crystal & symmetry & system & theory & remark & substitution energy E$_{sub}$ [eV] \\
\hline
ilmenite-type ZnGeO$_{3}$ & - & lead dopant on a zinc site (PbZn), 1/8 substitution & r2SCAN & - & 2.90 \\
LiInW2O8 & C2/c & Cu substituting for Li, 1 in 4 & r2SCAN & - & 3.45 \\
Sr$_{2}$Al$_{3}$Sn & R$\bar{3}$m, #166 & calcium dopant on a strontium site (CaSr), 1/8 substitution & r2SCAN & - & -0.02 \\
Mg$_{2}$InBi & Pmmn, #59 & cadmium dopant on an indium site (CdIn), 1/8 substitution & r2SCAN & doubtful & 0.12 \\
Mg9Si5 & P63/m & Au substituting for Si (site 3 of 3), 1 in 10 & r2SCAN & - & -0.57 \\
ε-FeSi-type NiSi & - & cadmium dopant on a silicon site (CdSi), 1/16 substitution & HSE06 & doubtful: it includes the strain energy of another functional's geometry & 0.33 \\
In4P2AsSb & Cm & Si substituting for As (site 2 of 2), 1 in 4 & r2SCAN & doubtful & 1.63 \\
Ca2CuZn4Ge3 & C222 & As substituting for Ge (4-fold site), 1 in 9 & vdW-DF3-opt1 & doubtful: it includes the strain energy of another functional's geometry & -0.04 \\
MgScCrS$_{4}$ & Imma, #74 & titanium dopant on a scandium site (TiSc), 1/4 substitution & PBEsol & - & 1.56 \\
YSc2Al & P4/mmm & La substituting for Y, 1 in 8 & PET-MAD-S 1.6 (machine-learned potential) & - & 0.27 \\
Cu$_{3}$VS$_{3}$Se & R3m, #160 & antimony dopant on a sulfur site ($\mathrm{Sb_{S}}$), 1/12 substitution & PBEsol & - & 2.30 \\
4Hb-TaSe2 & P63/mmc & Sn substituting for Se (site 2 of 2), 1 in 24 & rev-vdW-DF2 & - & 2.22 \\
Ti$_{4}$Ir$_{7}$Si$_{6}$ & Im$\bar{3}$m, #229 & vanadium dopant on a titanium site, 1/8 substitution & PBEsol & - & 1.43 \\
ZnBr2 & I-42d & Hg substituting for Zn, 1 in 10 & PBEsol & - & 1.22 \\
CuBC$_{4}$N$_{4}$ & P$\bar{4}$3m, #215 & silver dopant on a copper site (AgCu), 1/4 substitution & r2SCAN & - & 1.00 \\
Ca2Cu4AlGe3 & C222 & Mn substituting for Cu (site 3 of 3), 1 in 12 & PBEsol & - & 0.99 \\